Computed values

Al4NP3 (Amm2) by DFT (PBEsol) => elastic Debye temperature θD 563.5 K
K2ZrH6 (P-62m) by HSE06 hybrid DFT => elastic Debye temperature θD 436.4 K
La2PtAgZn4 (Amm2) by DFT (PBEsol) => elastic Debye temperature θD 224.9 K
CdSnBr6 (R-3) by BEEF-vdW => elastic Debye temperature θD 150.3 K
MgCuGaSe3 (Cm) by DFT (PBEsol) => elastic Debye temperature θD 250.9 K
Ag2Cu2TiS4 (I-42m) by HISS => elastic Debye temperature θD 267.1 K
YSc3Cu4Si4 (C2/m) by PET-OMat-S (machine-learned potential) => elastic Debye temperature θD 470.6 K
CsNaTe (P-6m2) by HSE06 hybrid DFT => elastic Debye temperature θD 136.0 K
CaWSeO3 (P1) by DFT (PBEsol) => elastic Debye temperature θD 248.8 K
Tl2SBr2Cl4 (I4/mmm) by PET-OMAD-S (machine-learned potential) => elastic Debye temperature θD 151.9 K
Nb4TaTi3Si4 (C2/m) by PET-OMat-S (machine-learned potential) => elastic Debye temperature θD 481.0 K
ordered CuAlS0.5Te1.5 (C2) by DFT (PBEsol) => elastic Debye temperature θD 266.8 K